1. Zr2Pd2AlBi (I-42d), n-type carriers: r2SCAN + SOC (remark: The undoped crystal's own electrons and holes change the coefficient by 10 μV/K or more up to 10¹⁸ per cm³ at 600 K and up to 10¹⁹ at 900 K, and the second set's often at heavier doping and lower temperature too. Those values hang on the gap, and on giving electrons and holes the same relaxation time. HSE06 gives these bands a gap of 0.68 eV) 600 K Seebeck coefficient when doped to 1e+18 carriers per cubic centimeter -455 uV/K, 600 K Seebeck coefficient when doped to 1e+19 carriers per cubic centimeter -434 uV/K, 600 K Seebeck coefficient when doped to 1e+20 carriers per cubic centimeter -250 uV/K, 600 K Seebeck coefficient when doped to 1e+21 carriers per cubic centimeter -94 uV/K